DFT results

Ti5Al2C3 MAX phase was studied in DFT-r2SCAN, where its magnetic moment per atom equals 0.00 μ_B/atom.
Cmce BaSiN2(010) on P43212 SiO2(101) was studied in r2SCAN+rVV10, where its minimum atom–atom distance between film and substrate equals 1.67 Å.
Within r2SCAN+rVV10 with HSE06 band edges, trigonal CaSb2O6(10-11)/TiO2(101) [P4_2/mnm] is found to have a valence band offset (CaSb2O6 relative to TiO2) of -1.27 eV and a conduction band offset (CaSb2O6 relative to TiO2) of 0.155 eV.
a fcc Al(111)/pyroxene-type BiGaO3(100) stack, coincidence cell 3 was studied in r2SCAN+rVV10 (remark: this method failed a lab check: work of separation), where its work of separation equals 1.81 J/m².